First-principles data

According to DFT (r2SCAN), an interstitial H atom in FeScB₄ [Pbam] has a binding energy for single-H insertion of -1.09 eV, a partial atomic volume of a single added H atom of 2.1 Å3 and a net spin moment change of the simulation cell after inserting one hydrogen atom of 0.00 Bohr magnetons. At the DFT (r2SCAN) level, an interstitial H atom in PtLu₂Si₂ [C2/m] shows a binding energy for single-H insertion of 0.67 eV, a partial atomic volume of a single added H atom of 0.0 Å3 and a net spin moment change of the simulation cell after inserting one hydrogen atom of -0.80 Bohr magnetons. At the DFT (r2SCAN) level, interstitial H in Sr2Au3As [Imm2] (remark: in a cell of 12 atoms) shows a binding energy for single-H insertion of -0.19 eV and a partial atomic volume of a single added H atom of 3.7 Å3. At the DFT (r2SCAN) level, an interstitial H atom in TiZr₂N₂ [C2/m] shows a binding energy for single-H insertion of 0.66 eV, a partial atomic volume of a single added H atom of 0.5 Å3 and a net spin moment change of the simulation cell after inserting one hydrogen atom of 0.00 Bohr magnetons. According to DFT (r2SCAN), an interstitial H atom in MoSc₃N₄ [P2/c] has a binding energy for single-H insertion of -1.74 eV, a partial atomic volume of a single added H atom of 3.5 Å3 and a net spin moment change of the simulation cell after inserting one hydrogen atom of 1 Bohr magnetons. According to DFT (r2SCAN), an interstitial H atom in PdNi₂ [I4/mmm] has a binding energy for single-H insertion of -0.13 eV and a partial atomic volume of a single added H atom of 2.2 Å3. According to DFT (r2SCAN), an interstitial H atom in orthorhombic TiGd₂O₅ has a binding energy for single-H insertion of -1.73 eV, a partial atomic volume of a single added H atom of 4.5 Å3 and a net spin moment change of the simulation cell after inserting one hydrogen atom of 0.99 Bohr magnetons. According to DFT (r2SCAN), an interstitial H atom in GaIr₃U₂ [P6₃/mmc] has a binding energy for single-H insertion of -0.41 eV, a partial atomic volume of a single added H atom of 4.0 Å3 and a net spin moment change of the simulation cell after inserting one hydrogen atom of 0.16 Bohr magnetons.